Simulation summary

[G0W0@ωB97X-D3(BJ)//ωB97X-D3(BJ)] gaseous GaHBr2, name: dibromohydridogallium (remark: not checked against measurements): binding energy of occupied level 2, counted from the highest, with levels of like energy grouped = 11.0 eV, binding energy of occupied level 3, counted from the highest, with levels of like energy grouped = 11.0 eV, binding energy of occupied level 4, counted from the highest, with levels of like energy grouped = 11.6 eV, binding energy of occupied level 5, counted from the highest, with levels of like energy grouped = 12.4 eV, binding energy of occupied level 6, counted from the highest, with levels of like energy grouped = 12.7 eV, binding energy of occupied level 7, counted from the highest, with levels of like energy grouped = 15.9 eV
[rev-vdW-DF2] decomposition of adsorbed Al(CH₃)₃ to adsorbed Al(CH₃)₂ and adsorbed CH₃ on Ru(0001) with 9.8 preadsorbed O atoms per nm², periodic surface cell of 1.02 square nanometres (remark: this method missed its lab check on clean surfaces' barriers; any barrier to entering the layer is left out; no saddle, as the path falls straight to the products; the top lies below the separated reactants or products): highest energy on the proposed pathway, relative to the vapor-phase reactant = -1.51 eV
[hybrid DFT (HSE06)] monoclinic Ga₂O₃, Oᵢ, total magnetic moment 1 μB for q = -1 and 0 μB for q = -2, metastable configuration at q = -2 (remark: one charge is never the lowest (negative U); the host also self-traps holes; such energies were too low in their lab check): vertical transition energy for radiative hole capture, initial charge state -2 = 1.16 eV
[PBE0-D3(BJ)/SMD//B3LYP-D4 with no outer waters] aqueous conversion of [Zr(C6H12NO3)(OH)(H2O)] (distorted octahedral, singlet, ligand bound by 3 alcohol O and 1 amine N) to [Zr(C6H13NO3)(OH)2] (octahedral, singlet, ligand bound by 2 alcohol O, 1 alcohol OH and 1 amine N, protonated at coordinated alcohol O), balanced by liquid water; ligand, in any protonation state: triethanolamine (remark: not checked against measurements): Gibbs energy change under standard-state conditions at 25 °C = -6.8 kJ/mol
[a mean-field microkinetic model on optB88-vdW//rev-vdW-DF2 (worse than guessing on published processes)] thermal ALD of Ni onto the Ni(111) surface, NiCp(NO) pulse then O₃ pulse, doses: 10 Pa for 2 s then 100 Pa for 10 s, with 5 s purges (remark: this model missed its lab check; the growth of metal is probably false, as such processes give oxides; the model has no sink for the precursor's carbon, so any that stays limits growth; saturation is unsure, as dense layers rebuild the surface; no growth of Ni, with solid C favoured; that may be false, as this functional puts deposition too far uphill): net Ni growth per cycle at 200 °C = 0.014 atoms/nm²
[HSE06 ΔSCF on r2SCAN geometries] rock-salt MgO, F_O-F_O pair, charge 0, atom: Mg with 5 O at 2.07 to 2.14 Å and 1 F at 2.09 Å, 2.1 Å from the defect (remark: such values missed their lab check, which had only other elements; the frozen core may make Mg's shifts 10 to 20% too large): Mg 2p core-electron binding energy shift (ΔCEBE) relative to the pristine lattice = 0.06 eV
[scalar-relativistic CCSD(T)] an isolated pair of neutral La and Pb atoms, lowest electronic state found, head-on collision, by centre-of-mass energy (remark: not checked against measurements): turning-point distance for a collision energy of 300 eV = 1.059 Å, turning-point distance for a collision energy of 3000 eV = 0.583 Å
[RPBE//r2SCAN+rVV10] S-adsorbed W(110) (θ = 10.6 S/nm², initially adsorbate-free surface), in-plane supercell area: 0.85 nm2 (remark: r2SCAN+rVV10 missed its lab check on level shifts): electronic work function = 4.78 eV, change in surface work function compared with the surface before modification = 0.14 eV
[DFT (r2SCAN)] In-Ga-Zn oxide (amorphous, 1:3:6 metal atomic ratio), Ga atom (with a share of the trapped electrons; neighbours O at 1.88, 1.92 and 1.93 Å; nearest metal Zn at 2.51 Å; 1.66 Å from the defect) at an O vacancy holding one H (charge -1; as H on metal; the missing O was bonded to 1 In, 1 Ga and 2 Zn; nearest metals Zn at 1.5 Å, Ga at 1.7 Å, Zn at 2.0 Å, In at 2.6 Å and Ga at 3.5 Å) (remark: not checked against measurements; a learned potential made the glass; metals trap two of the electrons, and in HSE06 such forms are almost never as stable as charge +1; without the cell's charged background, about 0.2 eV higher per unit of positive charge; with the core hole its sign may differ): initial-state Ga 1s core-level shift (CLS) from the mean Ga binding energy in the defect-free film = 0.08 eV, change in the atom's initial-state Ga 1s binding energy on introducing the defect = 0.09 eV
[LAK on r2SCAN geometries] amorphous GaZnO_x (Ga/Zn = 1/1), O atom (bonded to 2 Ga and 1 Zn; to 3 Ga and 1 Zn without the defect; 2.84 Å from the defect) at an O vacancy (charge +2; the missing O was bonded to 2 Ga and 1 Zn; nearest metals Zn at 2.1 Å, Ga at 2.1 Å, Ga at 2.5 Å, Ga at 3.1 Å and Ga at 3.7 Å) (remark: such values missed their lab check; a learned potential made the glass; includes a lasting rearrangement of the glass): electric quadrupole coupling constant C_Q of the O-17 nucleus = -3.91 MHz
[PBEsol on HSE06 geometries] nitrided SiO2 on the polar faces of 4H-SiC, interstitial H (charge 0; spin moment 1 μB; 1.1 Å into the amorphous SiO2 from the interface at the Si face (0001) of 4H-SiC; nearest its centre are H at 0.0 Å, C at 1.1 Å and H at 1.8 Å) in a stack (remark: atoms' shifts narrowly missed their lab check; one small model of the interface): defect-induced initial-state O 1s core-level shift for one atom 3.9 Å from the defect center = -0.07 eV, defect-induced initial-state C 1s core-level shift for one atom 3.9 Å from the defect center = 0.11 eV
[HISS] beta-Si₃N₄, Al_Si-v_N pair, N sublattice position coordinated by 3 Si atoms, mean separation 1.73 Å, total spin magnetization 1 μB (charge state +1), 0 μB (charge state 0) (remark: one charge is never the lowest (negative U); such values missed their lab check): photoluminescence linewidth at 0 K for recombination of a conduction-band electron with the defect in charge state +1 = 0.68 eV
[r2SCAN+rVV10] isolated Ru adatom on strained Au(111) (in-plane εxx = εyy = −1.5%): nearest-neighbor Au distance at the saddle point of the minimum-barrier hop = 2.59 Å, adatom height at the transition state of the easiest hop, relative to the clean surface's outermost atom = 1.91 Å, Bader partial charge at the lowest-barrier hop's transition state = 0.45 e, absolute Hirshfeld spin moment of the adatom at the saddle point of the easiest hop = 2.83 μB
[RPBE ΔSCF on r2SCAN+rVV10 geometries] bare Mo(110), Cl atom (bonded to W, and to 3 Mo of the surface; one of 2 alike) of intact adsorbed WCl5, coverage 0.89 per nm² (remark: its lab check passed, but had no case like this; at best metastable, as a reacted form is lower): Cl 2p3/2 BE (vs. EF, one-point calibration to experiment) = 199.53 eV
[HSE06 on r2SCAN geometries] amorphous InZnO_x (In/Zn = 5/1), O atom (bonded to 3 In; to 4 In without the defect; 3.05 Å from the defect) at an O vacancy (charge +2; the missing O was bonded to 1 In and 2 Zn; nearest metals In at 2.2 Å, Zn at 2.3 Å, Zn at 2.5 Å, In at 3.2 Å and In at 3.7 Å) (remark: such values missed their lab check; a learned potential made the glass): electric quadrupole coupling constant C_Q of the O-17 nucleus = -4.16 MHz
[HSE06-D3(BJ)//r2SCAN+rVV10] hydroxylated HfO₂(1̄11) of the monoclinic phase, with 2.3 terminal and 2.3 bridging OH groups per nm², reaction O-H* + SnCl4 → O-SnCl3* + HCl (first ligand exchange), computational cell spanning 1.31 nm^2 (remark: r2SCAN+rVV10 missed its lab check on barriers; a lower path may exist): E_act (adsorbed reactants → TS) = 1.17 eV, ΔETS (vs. separated reactants) = -1.00 eV, reverse reaction barrier, measured from an intermediate = 1.44 eV, overall barrier height including desorption, max(Ej − Ei) over all states i and later states j = 1.48 eV
[LAK on r2SCAN geometries] amorphous GaZnO_x (Ga/Zn = 1/2), O atom (neighbours Zn at 1.95 Å (which has 3 O), Zn at 1.96 Å (4 O), Zn at 1.98 Å (5 O), Zn at 1.99 Å (4 O); 2.65 Å from the defect) at an O vacancy (charge 0; the missing O was bonded to 1 Ga and 3 Zn; nearest metals Zn at 1.4 Å, Ga at 1.7 Å, Zn at 1.9 Å, Zn at 2.4 Å and Zn at 3.4 Å) (remark: such values missed their lab check; a learned potential made the glass): electric quadrupole coupling constant C_Q of the O-17 nucleus = -2.36 MHz, η (EFG) = 0.30
[r2SCAN+rVV10] polar orthorhombic Hf₀.₇₅Zr₀.₂₅O₂ (space group 29) with a cation-site Si fraction of 6.25%, zero stress, one Hf₂₃Zr₇Si₂O₆₄ SQS supercell, best unconstrained minimum-energy path found for switching 32 f.u.: transition-state cell volume normalized per cation site = 33.25 Å3, calculated VBM–CBM gap (at the transition state) = 4.8 eV
[harmonic transition-state theory on RPBE//rev-vdW-DF2] dissociation of adsorbed Ni(CH₂CHCH₂)₂ into Ni(CH₂CHCH₂)(CH₂CCH₂)* and H* on Si-terminated NiSi₂(111) bearing 5.2 CH₃ per nm², periodic surface cell of 1.15 square nanometres (remark: the surface itself rearranges; may be too fast, as any rise to the separated fragments isn't counted): log10 of the reactive sticking probability at 300 °C, assuming no blocking by the layer = -25.4
[CCSD(T)//ωB97X-D3(BJ)] bimolecular gas-phase insertion step SiF₂ + VOCl₃ → VO(SiClF₂)Cl₂ (remark: the same calculation in ωB97M-V missed its lab check on transition metals' reaction enthalpies; a species has a lower, rearranged form): 298 K reaction enthalpy = -119.9 kJ/mol
[PBEsol on rescaled r2SCAN geometries] VC (space group Fm-3m), interstitial F, most stable site, F takes a site of C and pushes that atom out, F next to 6 V and 4 C, host C displaced off the lattice sites, F taken from F2 gas (remark: not checked against measurements; run without spin, though r2SCAN would give the crystal moments): E_sol (no ZPE) = 0.19 eV, energy of solution corrected for zero-point vibrations using r2SCAN frequencies = 0.21 eV
[hybrid DFT (HSE06)] monoclinic ZrO₂, F_O-Ti_Zr pair, lowest-energy configuration for each charge state (remark: the supercell may bias an open shell's anisotropy; not checked against measurements): formation energy relative to the unstrained crystal at -1.5% hydrostatic volume strain, defect charge 0 = -60 meV, formation energy relative to the unstrained crystal at +1.5% hydrostatic volume strain, defect charge 0 = 58 meV, E_form(ε_biax = -2%) − E_form(ε_biax = 0), (001) plane, q = 0 = -86 meV, E_form(ε_biax = +2%) − E_form(ε_biax = 0), (001) plane, q = 0 = 51 meV, strain-induced shift in formation energy for charge state q = 0, uniaxial stress along [100], ε = -1% = -8 meV, strain-induced shift in formation energy for charge state q = 0, uniaxial stress along [100], ε = +1% = 6 meV
[DFT-PBEsol] bare α-quartz SiO2(0001), closed by siloxane bridges, band of the antisymmetric C-H stretch of CH3 bonded to N (the higher in wavenumber of 2 such; one mode per cell) at the reacting site after the step SiMe3(NMe2) → SiMe3* + NMe2*, 1.4 nm² cell (remark: not checked against measurements; the product may have lower forms; rough, from few k-points): in-plane IR intensity per cell (x + y) = 4.8 km/mol
[TASK on r2SCAN geometries] As-doped diamond (Fd-3m) with [As] = 1.4×10²¹ cm⁻³ (0.781 at.% on C sites), periodic neutral impurities, r2SCAN lattice of the undoped host, spin-orbit coupling neglected (remark: not checked against measurements): shift of the valence band maximum on doping, referenced to the host atomic cores = -0.006 eV, Bloch character retained by the valence band edge = 99 %, VBM weight on As = 1.1 %, conduction-band shift ΔEc relative to the undoped crystal, aligned at the host cores = -0.130 eV, remaining spectral weight at the bottom of the conduction band = 97 %, As character of the CBM = 5.5 %